First-principles data

Compound, Space group, System, Theory, Remark, Result
Si₄Ge₃C, P-43m, -0.5% uniaxial strain along [111], PET-OMAD-S (machine-learned potential), -, energy difference ΔE with respect to the unstrained lattice 0.111 meV per atom; uniaxial stress (tension positive) -0.552 GPa
TiSiO₄, P6₃mc, +1% biaxial strain in the (0001) plane, DFT (PBEsol), -, energy difference ΔE with respect to the unstrained lattice 1.743 meV per atom; average of the two in-plane principal stresses (tension taken as positive) 1.477 GPa
cubic perovskite CsCdF₃, -, +1% biaxial strain in the (001) plane, PET-OMat-S (machine-learned potential), -, energy difference ΔE with respect to the unstrained lattice 1.158 meV per atom; average of the two in-plane principal stresses (tension taken as positive) 0.957 GPa
ZnO, P4₂/mnm, "+2% uniaxial strain along [001], other dimensions held", RPBE, -, energy difference ΔE with respect to the unstrained lattice 2.965 meV per atom; uniaxial stress (tension positive) 3.730 GPa
W₂MoSi₄Ge₂, C2, "-3.6% biaxial strain in the (001) plane, other dimensions held", PET-OMAD-S (machine-learned potential), -, energy difference ΔE with respect to the unstrained lattice 58.37 meV per atom; average of the two in-plane principal stresses (tension taken as positive) -20.93 GPa
Se, P3₁21, +4.5% biaxial strain in the (0001) plane, PET-OMAD-S+D3(BJ) (machine-learned potential), -, energy difference ΔE with respect to the unstrained lattice 10.33 meV per atom; average of the two in-plane principal stresses (tension taken as positive) 1.519 GPa
InAl₃O₆, R3, +2% biaxial strain in the (0001) plane, MACE-MPA-0 (machine-learned potential), -, energy difference ΔE with respect to the unstrained lattice 10.91 meV per atom; average of the two in-plane principal stresses (tension taken as positive) 8.742 GPa
tetragonal SrBi₂Ta₂O₉, -, -3% biaxial strain in the (001) plane, PET-OMAD-S (machine-learned potential), -, energy difference ΔE with respect to the unstrained lattice 27.63 meV per atom; average of the two in-plane principal stresses (tension taken as positive) -11.31 GPa
ScAlN₂, P3m1, +3.6% uniaxial strain along [11-20], vdW-DF2, -, energy difference ΔE with respect to the unstrained lattice 8.740 meV per atom; uniaxial stress (tension positive) 5.720 GPa
Mg₂ZnO₃, P-3m1, "-3.6% uniaxial strain along [0001], other dimensions held", SevenNet-l3i5+D3(BJ) (machine-learned potential), -, energy difference ΔE with respect to the unstrained lattice 11.40 meV per atom; uniaxial stress (tension positive) -10.90 GPa
wurtzite ZnSe, P63mc, +2% biaxial strain in the (0001) plane, r2SCAN meta-GGA, doubtful: it includes the strain energy of another functional's geometry, energy difference ΔE with respect to the unstrained lattice 2.252 meV per atom
SnPt₂S₂Te₃Se, -, "2D form, -1.2% uniaxial strain along a shortest lattice vector", DFT (PBEsol), -, energy difference ΔE with respect to the unstrained lattice 1.273 meV per atom; uniaxial membrane stress (negative in compression) -0.759 N/m
ZrHfSiO₆, P2, +4.5% uniaxial strain along [010], CHGNet 0.3.0+D3(BJ) (machine-learned potential), -, energy difference ΔE with respect to the unstrained lattice 3.927 meV per atom; uniaxial stress (tension positive) 1.418 GPa
B2 RuAl, -, +1.5% biaxial strain in the (111) plane, PET-MAD-S 1.6 (machine-learned potential), -, energy difference ΔE with respect to the unstrained lattice 7.225 meV per atom; average of the two in-plane principal stresses (tension taken as positive) 5.724 GPa
MnFe₃, P4/mmm, +1% biaxial strain in the (110) plane, SevenNet-l3i5 (machine-learned potential), doubtful: it relaxed to a cell whose proportions differ from the given one's by over 8%, energy difference ΔE with respect to the unstrained lattice 0.506 meV per atom; average of the two in-plane principal stresses (tension taken as positive) 0.676 GPa
cubic SrTiO3, Pm-3m, "+2.4% uniaxial strain along [111], other dimensions held", rigid-ion Morse (force field), -, energy difference ΔE with respect to the unstrained lattice 7.013 meV per atom; uniaxial stress (tension positive) 7.600 GPa
CdZnTe₂, P3m1, -0.8% biaxial strain in the (0001) plane, bond-order (force field), -, energy difference ΔE with respect to the unstrained lattice 0.611 meV per atom; average of the two in-plane principal stresses (tension taken as positive) -0.502 GPa
GeBiSb3Te7, P3m1, "+1.5% biaxial strain in the (0001) plane, other dimensions held", rev-vdW-DF2, -, energy difference ΔE with respect to the unstrained lattice 4.083 meV per atom; average of the two in-plane principal stresses (tension taken as positive) 1.338 GPa
Ca2ZnO3, Immm, +1.2% biaxial strain in the (001) plane, rigid-ion Morse (force field), -, energy difference ΔE with respect to the unstrained lattice 2.564 meV per atom; average of the two in-plane principal stresses (tension taken as positive) 2.756 GPa
CdZn₄Se₅, I-4m2, +1.6% uniaxial strain along [110], Stillinger-Weber (force field), -, energy difference ΔE with respect to the unstrained lattice 1.189 meV per atom; uniaxial stress (tension positive) 1.014 GPa
Cu₂FeSnS₄, Fmm2, +3% biaxial strain in the (001) plane, SevenNet-l3i5 (machine-learned potential), -, energy difference ΔE with respect to the unstrained lattice 7.081 meV per atom; average of the two in-plane principal stresses (tension taken as positive) 1.877 GPa
half-Heusler TiCoSb, F-43m, "-3% biaxial strain in the (111) plane, other dimensions held", DFT (PBEsol), -, energy difference ΔE with respect to the unstrained lattice 37.16 meV per atom; average of the two in-plane principal stresses (tension taken as positive) -12.65 GPa
defect chalcopyrite ZnIn₂Te₄, -, "+1.6% biaxial strain in the (001) plane, other dimensions held", PBE+D3, -, energy difference ΔE with respect to the unstrained lattice 3.310 meV per atom; average of the two in-plane principal stresses (tension taken as positive) 0.941 GPa
4H-SiC, -, +2% uniaxial strain along [11-20], GFN1-xTB (tight binding), -, energy difference ΔE with respect to the unstrained lattice 4.837 meV per atom; uniaxial stress (tension positive) 6.828 GPa
InGa3P3Sb, Pmm2, +1.2% uniaxial strain along [100], PET-OMat-S (machine-learned potential), -, energy difference ΔE with respect to the unstrained lattice 0.684 meV per atom; uniaxial stress (tension positive) 0.781 GPa
MgCdSe₂, R3m, "+1% biaxial strain in the (10-10) plane, other dimensions held", r2SCAN meta-GGA, -, energy difference ΔE with respect to the unstrained lattice 1.932 meV per atom; average of the two in-plane principal stresses (tension taken as positive) 1.097 GPa
Ge2STe, Pm, -1.6% biaxial strain in the (001) plane, PET-OMat-S (machine-learned potential), -, energy difference ΔE with respect to the unstrained lattice 3.194 meV per atom; average of the two in-plane principal stresses (tension taken as positive) -1.256 GPa
L12 TiPt₃, Pm-3m, +0.5% biaxial strain in the (110) plane, MEAM (force field), -, energy difference ΔE with respect to the unstrained lattice 0.867 meV per atom; average of the two in-plane principal stresses (tension taken as positive) 1.805 GPa
Ge5Si3, P3m1, +1% biaxial strain in the (0001) plane, GFN1-xTB (tight binding), -, energy difference ΔE with respect to the unstrained lattice 2.220 meV per atom; average of the two in-plane principal stresses (tension taken as positive) 1.509 GPa
HfTiO₄, I-4m2, "-3% biaxial strain in the (100) plane, other dimensions held", SevenNet-0 (machine-learned potential), -, energy difference ΔE with respect to the unstrained lattice 31.75 meV per atom; average of the two in-plane principal stresses (tension taken as positive) -13.82 GPa
CoAgCuAl, I-4m2, -1% biaxial strain in the (001) plane, PET-OMat-S (machine-learned potential), -, energy difference ΔE with respect to the unstrained lattice 1.173 meV per atom; average of the two in-plane principal stresses (tension taken as positive) -1.423 GPa
ZnSiS3, Cc, "+3% uniaxial strain along [001], other dimensions held", DFT (PBEsol), -, energy difference ΔE with respect to the unstrained lattice 5.681 meV per atom; uniaxial stress (tension positive) 3.085 GPa